Computed values

Calculations on Ag2SiSe3 [P21/c] with r²SCAN yield a D_calc of 5.46 g cm⁻³, an energy relative to competing phases of 18 meV per atom and a cohesive energy of 3.33 eV/atom. Calculations on Zr₄GeC₂ [Cmcm, No. 63] with r²SCAN yield a bulk modulus of 167 GPa. With r²SCAN, we obtain for a (121̄) slab of Cd₇Mg₁₆GeTe₈Se₁₆ [Pm, No. 6] a surface formation energy of 0.37 J m⁻². Calculations on Sc3GaO6 [R-3] with r²SCAN yield a D_calc of 4.39 g cm⁻³, an energy relative to competing phases of 11 meV per atom and a cohesive energy of 6.60 eV/atom. Calculations on BiMgO3 [R3] with r²SCAN yield an enthalpy of formation of -1.78 eV/atom. With r²SCAN, we obtain for a neutral N vacancy defect in Nb₂CaN₄ [Pnma, No. 62] a net magnetic moment of the vacancy supercell relative to the pristine supercell of 0.00 μ_B. With r²SCAN+rVV10, we obtain for AlCuGeSe₄ [I4̄, No. 82] a net spin moment of 0.00 Bohr magnetons per atom. With r²SCAN, we obtain for NiMg₇Li₈Rb₈O₁₆ [Cm, No. 8] (remark: the magnetic order is undecided) a net spin moment of 0.05 Bohr magnetons per atom. With r²SCAN+rVV10, we obtain for CrTe₅ [P2/m, No. 10] a modulus of rigidity (G) of 16 GPa and a Young's modulus of elasticity of 44 GPa. With r²SCAN, we obtain for a (210) slab of IrV₆Si [Pm3̄, No. 200] an E_vac − E_F of 4.19 eV. With r²SCAN, we obtain for Ni₆Y₁₂Te [Im3̄, No. 204] a D_calc of 5.50 g cm⁻³, an energy relative to competing phases of 13 meV per atom, a cohesive energy of 4.60 eV/atom and a Fermi-level density of states of 0.91 per eV per atom. With G₀W₀@r²SCAN, we obtain for ordered Mg₀.₅Zn₀.₅SiAs₂ [I4̄, No. 82] (start: r²SCAN) a minimum direct G0W0 band gap (r2SCAN starting point) of 2.04 eV and an energy difference between the lowest direct and fundamental quasiparticle gaps (G₀W₀, r²SCAN starting point) of 0.00 eV. Calculations on SiAs4Se8 [F-43m] with r²SCAN+rVV10 yield an enthalpy of formation of -0.17 eV/atom. Calculations on Ga₂CdHg₄Te₈ [I4̄m2, No. 119] with r²SCAN+rVV10 yield a D_calc of 6.94 g cm⁻³, an energy relative to competing phases of 8 meV per atom and a cohesive energy of 2.31 eV/atom. Calculations on Cd4Se3S [Pmm2] with r²SCAN+rVV10 yield a bulk modulus of 56 GPa. Calculations on BiHo₅Te₅ [C2/m, No. 12] with r²SCAN+rVV10 (remark: 4f moments left out) yield a net spin moment of 0.00 Bohr magnetons per atom.